First-principles data

Within optB86b-vdW, inverse spinel diiron nickel tetraoxide (Imma) (remark: in the model cell's axes, which needn't be the real crystal's) is found to have an elastic constant C11 of 265 GPa, an elastic constant C12 of 127 GPa, an elastic constant C13 of 139 GPa, an elastic constant C33 of 250 GPa, an elastic constant C44 of 64.0 GPa and an elastic constant C66 of 51.4 GPa.
H₂Mg₇O₁₆Si₄ (C2) was studied in rVV10 (remark: in the model cell's axes, which needn't be the real crystal's), where its elastic constant C11 equals 245 GPa, its elastic constant C12 equals 63.5 GPa, its elastic constant C13 equals 84.1 GPa, its elastic constant C33 equals 269 GPa, its elastic constant C44 equals 83.9 GPa and its elastic constant C66 equals 79.5 GPa.